Calculated properties

Within SevenNet-0 (machine-learned potential), In1 Pd2 Rh1 Sn2 Y3 (Amm2, no. 38) (remark: doubtful: it relaxed to a cell whose proportions differ from the given one's by over 8%) is found to have a bulk modulus of 91 GPa. Within PBEsol, Co2 Ir1 Mo2 Si4 (Cm, no. 8) is found to have a density of states within about 0.4 eV of the Fermi energy of 0.597 states/eV per atom and an E_mix (ref. Mo2Co3Si4 and Mo2Ir3Si4, both Imm2) of 23.29 meV/atom. Rb2TeSe2 (Cmc21) was studied in PBEsol (remark: doubtful), where its static k value equals 20. Within r2SCAN, Cd3 Hg1 S4 (Pm, no. 6) (remark: doubtful: it includes the strain energy of another functional's geometry) is found to have an E_mix (ref. CdS and HgS, both R3m) of 2.020 meV/atom. Li1 Ru1 Si1 Ta1 (F-43m, no. 216) was studied in SevenNet-0 (machine-learned potential), where its formation energy from the elements equals -0.3 eV/atom. Within r2SCAN, Fe substituting for Ga in α-AgGaO2 (R-3m) (1 in 13) is found to have a lattice parameter a of 2.988 Å, a c of 18.63 Å, an average bond length at the dopant site (6 nearest neighbors) of 2.028 Å and a change in average atomic volume of 0.307 %. Within r2SCAN, the (110) surface of Ag1 Hf1 Zr2 (P4/mmm, no. 123) (11.1 Å film) is found to have an E_surf of 1.8 J/m^2. Be1 Cl3 Cs1 (C2/m, no. 12) was studied in PBEsol, where its bulk modulus equals 13 GPa. A Ta atom occupying a Mo lattice site (Ta_Mo) in Mo1 O4 Sr1 (P2_1/c, no. 14) (1 in 4) was studied in MS-B86bl, where its net magnetic moment of the simulation cell (spin only) equals 1 μ_B and its maximum site-projected spin moment equals 0.644 μ_B. A neutral Cu vacancy in AuCu2Zn (P4/mmm) (32-atom cell) was studied in LDA, where its density of states within about 0.4 eV of the Fermi energy equals 0.291 states/eV per atom. Within PBEsol, the (001) surface of Sb1 Se8 V4 (F-43m, no. 216) (10.2 Å film) is found to have an E_surf of 0.3 J/m^2. Within PBEsol, a neutral Sr interstitial (Sr_i) in Ba1 Mn2 O5 Sr1 (P4/mmm, no. 123) (36-atom cell) (remark: not the ground state) is found to have a density of states within about 0.4 eV of the Fermi energy of 0.252 states/eV per atom, a spin polarization P close to the Fermi level of 28.31 %, a net magnetic moment of the simulation cell (spin only) of 33.14 μ_B and a maximum site-projected spin moment of 3.340 μ_B. The (010) surface of C1 Mo2 (Pnnm, no. 58) (5.2 Å film) was studied in r2SCAN, where its average nearest-neighbour interatomic distance equals 2.054 Å, its slab thickness between the outermost nuclei equals 3.734 Å and its shortest interatomic distance equals 2.015 Å. Within HSEsol+SOC, the (11-20) surface of Al1 In1 P1 Sb1 (R3m, no. 160) (8.4 Å film) is found to have a conduction band minimum below the vacuum level of 3.9 eV. The (100) surface of Au1 Mg2 Y1 (Cmcm, no. 63) (10.9 Å film) was studied in LDA, where its density of states within about 0.2 eV of the Fermi energy equals 0.713 states/eV per atom. Ge3 Ni4 Si1 Zr3 (Imm2, no. 44) was studied in PBEsol, where its formation energy from the elements equals -0.8 eV/atom.